When Ni2Si3 (P63/mmc) is calculated with r2SCAN, the volume is 12.8 Å³ per atom.
We ran r2SCAN on CaNiGa2 (Cmcm) and found that its CIE 1976 lightness is 74, its a* (CIELAB colour) is 6, its b* (CIELAB color) is 2 and its C*ab is 6.
We ran r²SCAN shifted to the HSE06 gap on Na2PdIrF8 (P-1) and found that its calculated E_onset − Eg is 0.07 eV, its absorption threshold for vertical transitions at α = 10 μm⁻¹ is 3.87 eV, its direct absorption coefficient at 589 nm is 0.00 per μm and its limiting efficiency of a 0.5-micrometre-thick solar cell based on the direct absorption spectrum is 10.0 %.
When GdNiGe3 (Cmmm) is calculated with r2SCAN, the plasma energy is 3.77 eV, the root-mean-square Fermi velocity is 6.37 ×10⁵ m/s, the resistivity–mean free path product (ρλ) is 24.0 ×10⁻¹⁶ Ω m², the min. plasma freq. is 2.21 eV, the maximum Drude plasma frequency is 4.34 eV and the ρλ product along the best axis is 18.3 ×10⁻¹⁶ Ω m².
We ran r2SCAN on MnCu6Ge2 (C2/m) and found that its DOS(EF) is 0.32 per eV per atom.
When LaPdAl2Ge (I4mm) is calculated with r2SCAN, the occupation n_3p per Al atom is 2.0, the normalized first moment of the occupied Al 3p projected density of states about EF is -3.40 eV, the occupation n_4s per Ge atom is 1.3, the normalized first moment of the occupied Ge 4s projected density of states about EF is -8.79 eV, the occupation n_4p per Ge atom is 2.8 and the normalized first moment of the occupied Ge 4p projected density of states about EF is -3.03 eV.
When Np2Be4AlSi3 (P-4m2) is calculated with r2SCAN, the occupation n_6d per Np atom is 2.6, the normalized first moment of the occupied Np 6d projected density of states about EF is -3.56 eV, the occupation n_5f per Np atom is 4.2, the normalized first moment of the occupied Np 5f projected density of states about EF is -0.97 eV, the occupation n_3p per Al atom is 1.8 and the normalized first moment of the occupied Al 3p projected density of states about EF is -4.06 eV.
We ran r2SCAN on Ti3Cu2In2 (Cmmm) and found that its volume is 16.8 Å³ per atom.
We ran r2SCAN on Sc4Mg3Pd (P4/mmm) and found that its G is 28.0 GPa, its Young's modulus E is 72.6 GPa, its lateral contraction ratio ν is 0.30, its D_calc is 3.42 g/cm3, its bulk modulus −V(∂P/∂V) is 57.9 GPa and its universal anisotropy index A^U is 3.0.
We ran r2SCAN on Sr2Ag12Al5 (R-3m) and found that its interband contribution to ε2 at 3 eV is 6.9 and its interband contribution to ε2 at 5 eV is 4.0.
When Sr5Fe4WO15 (C2/m) is calculated with r²SCAN+U, the average Bader volume of Sr is 15.5 Å3, the average Bader volume of Fe is 7.0 Å3, the average Bader volume of W is 8.2 Å3 and the average Bader volume of O is 12.3 Å3.
When Nb6Si5 (Ibam) is calculated with r2SCAN (remark: metallic, and in good metals electrons carry most of the heat), the B/G is 1.70, the longitudinal sound velocity is 7.24 km s⁻¹, the transverse acoustic velocity is 4.16 km s⁻¹, the average speed of sound is 4.62 km s⁻¹, the Debye temperature (ΘD) is 549 K and the amorphous limit of the lattice thermal conductivity is 1.4 W m-1 K-1.